First-principles data

r2SCAN+rVV10 gives the reaction SiH3Cl(g) → SiH2Cl* + H* (dissociative adsorption) at two top atoms that face each other across a trough (bare Si and bare Si) on otherwise H-passivated Si(110) surface (1.25 nm² surface cell) a bond distance of the new Si-Si bond in the product state of 2.36 angstrom and a H–Si distance for the bond formed in the reaction, in the product of 1.49 angstrom.